We ran r2SCAN ΔSCF on r2SCAN+rVV10 geometries on a Ru atom (in O2Ru; bonded to 2 O, and to 2 Si of the surface) of reacted RuO4 (split into O2Ru (on Si) and 2 × O (on Si)) on F–Si(100)(2×1) with one Si–F bond per dimer atom (adsorption density 0.85 nm⁻²) (remark: not checked against measurements; other products may be lower; less sure for a transition metal in a compound) and found that its Ru 3d5/2 XPS shift due to initial-state effects, relative to Ru with 4 bonded O neighbors in RuO₄ vapor is -3.49 eV.